Simulation summary

1. InGaZnO₄ with an amorphous structure, O atom (bonded to 1 Ga and 3 Zn; 2.74 Å from the defect) at an O vacancy holding one H (charge +1; as H on metal; the missing O was bonded to 2 In and 2 Zn; nearest metals Zn at 1.9 Å, In at 2.0 Å, In at 2.4 Å, Zn at 2.5 Å and Zn at 3.8 Å): LAK on r2SCAN geometries (remark: such values missed their lab check; a learned potential made the glass; the sign means little, as η is near 1) quadrupole coupling C_Q of ¹⁷O 3.44 MHz
2. diamond cubic Si [Fd-3m], Sn on Si's site next to interstitial C, charge +1, spin 1/2, about Cs symmetry, nucleus: Si with 4 Si at 2.33 to 2.36 Å, 3.39 Å from the atom with the most spin, mean of 2 alike: HSE06 (remark: sensitive to the k-mesh; the isotropic part lacks core polarization) principal ²⁹Si hyperfine value (smallest in size) -17.7 MHz, principal ²⁹Si hyperfine value (middle in size) -18.2 MHz, principal ²⁹Si hyperfine value (largest in size) -34.0 MHz
3. vacuum-separated HfO₂ (100) slab containing 6 cation planes and constructed from the non-centrosymmetric orthorhombic structure (space group Pca2_1), polar axis c, 1×2 cell, bare, doped with 1 Si for Hf per 51 Å² cell, dopants in the second cation layer: one-shot HSE06 on r2SCAN+rVV10 orbitals and geometries (remark: the same calculation in r2SCAN+rVV10 missed its lab check; the doped film is only metastable; includes the doped film's leaving its phase with the dopants in the middle) segregation energy from the film's middle (negative if favorable) 0.010 eV per Si
4. amorphous In-Ga-Zn oxide (In:Ga:Zn = 3:1:1), O atom (bonded to 4 In; 2.86 Å from the defect) at an O vacancy holding one H (charge +1; as H on metal; the missing O was bonded to 3 In and 1 Ga; nearest metals Ga at 1.7 Å, In at 2.3 Å, In at 2.6 Å, In at 2.7 Å and In at 3.3 Å): LAK on r2SCAN geometries (remark: such values missed their lab check; a learned potential made the glass) quadrupole coupling C_Q of ¹⁷O 1.70 MHz